Simulation summary

Formula; Space group; System; Method; Remark; Result
Sc4Nb4BiAs3; Amm2; -; r2SCAN-L; doubtful: it includes the strain energy of another functional's geometry; ΔH_f -0.73 eV per atom
K2Ni3Se4; #70; (010) slab, 5.2-Å-thick slab; PET-OMat-S (machine-learned potential); -; surface formation energy 0.63 J m⁻²
Nb3Cr3C; #227; W(Nb) defect, 1/12 substitution; BEEF-vdW; doubtful: it includes the strain energy of another functional's geometry; substitutional energy 0.44 eV
K2HgCl4; #12; -; MACE-MPA-0+D3(BJ) (machine-learned potential); -; bulk modulus B 18 GPa
Tl4ZrSe4; #12; -; rev-vdW-DF2; doubtful; conduction-band effective mass 0.56 m0
Ga4Al2N3P3; #3; Si(P) defect (next to 4 Ga), 1/6 substitution; PET-OMat-S+D3(BJ) (machine-learned potential); -; substitutional energy 1.84 eV
ZrS2Br2; #2; atomically thin sheet, layer count 1; HISS; -; ionization energy 7.19 eV
LuAG (LuAG); -; Hf(Lu) defect, 1/12 substitution; SevenNet-l3i5 (machine-learned potential); -; substitutional energy 1.16 eV
RhCoNiAl3; #156; -; hybrid DFT (HSE06); doubtful; bulk modulus B 168 GPa
CsLaSTe; #160; (11-20) slab, 6.7-Å-thick slab; DFT (r2SCAN); -; ionization energy 4.01 eV
La2Pd4Ge3Si; #115; Va(Ge) (q = 0) defect (5-fold site), 30-atom simulation cell; hybrid DFT (HSE06); -; mean density of states in a window of roughly ±0.4 eV centred on E_F 0.422 states/eV per atom
PtPd2Ge4; R-3m; (11-20) surface, 3.9 Å film; hybrid DFT (HSE06); doubtful: it includes the strain energy of another functional's geometry; surface formation energy 0.92 J m⁻²
GaAl3P3As; Cm; -; DD-RSH-CAM; -; "calculated largest energy gap near the Fermi level 2.291 eV; calculated E_LUMO − E_HOMO 2.291 eV"
Sc2S2BrI; -; sheet; DFT (LDA); doubtful; ionization energy 6.18 eV
BaLaTe2; #160; Ba(i) (q = 0) defect, vs. pure elements, 28 atoms/cell; r2SCAN+SOC; doubtful: it includes the strain energy of another functional's geometry; formation energy E_f 2.07 eV
SrV4O10; P-1; -; r2SCAN+D3(BJ)-ATM; -; ΔH_f -2.77 eV per atom